r²SCAN+rVV10 gives amorphous C38H24B20N18 at 3.118 g/cm³ (remark: a learned potential made the glass; the glass is under strong stress; this method failed its lab check; its conductivities tend to be low) an Allen-Feldman thermal conductivity at 600 K of 3.08 W m⁻¹ K⁻¹. a learned potential predicts that glassy Ge$_{32}$Sb$_{8}$Te$_{60}$ has a density of 5.572 g/cm3, a number density of 30.634 atoms/nm³ and a ⟨r⟩ of 2.985.